DFT results

We ran GAM on a neutral Ga-on-Se antisite (site 5 of 8) in InGa3Al4Se8 (P3m1) (48-atom cell) and found that its net spin magnetic moment per cell is 1 μ_B and its maximum local spin moment is 0.151 μ_B. We ran rVV10 on an antimony atom occupying a tellurium lattice site (SbTe) (site 4 of 4) in Zr3HfSe4Te4 (Cm) (dopant: Sb, 12.5%) and found that its near-Fermi-level density of states (DOS, window half-width ≈ 0.4 eV) is 0.310 states/eV per atom. When Zr3S2Se4 (C2/m) is calculated with vdW-DF, the mh* (harmonic average over directions) is 0.479 m0. When the (101) face of IrZr2 (I4/mcm) (film 8.5 angstroms in thickness) is calculated with DFT-PBEsol, the near-Fermi-level density of states (DOS, window half-width ≈ 0.2 eV) is 1.098 states/eV per atom. When a neutral K vacancy in K2Li2HfSe4 (C2/m) (27-atom cell) is calculated with DFT-HSE06, the computed widest DOS gap near the Fermi level EF is 1.906 eV and the computed E_LUMO − E_HOMO is 0.000 eV. When a sheet of SnTeS4 (C2/m) (3 monolayers) is calculated with HSE06+D3, the computed direct band gap is 1.529 eV. We ran GFN1-xTB (tight binding) on In4NPAs2 (Pmm2) and found that its incompressibility is 56 GPa. When a neutral aluminum-on-magnesium antisite defect (AlMg) (site 3 of 3) in Al2Mg3GeO8 (Cm) (vs. pure elements, 28 atoms/cell) is calculated with SOGGA, the formation energy is 0.58 eV.